Simulation summary

DFT-PBEsol run on Al2PAs (P-6m2), (11-20) surface, 10.9 Å film (remark: doubtful) finished: average DOS within approximately ±0.2 eV of the Fermi level = 0.279 states/eV per atom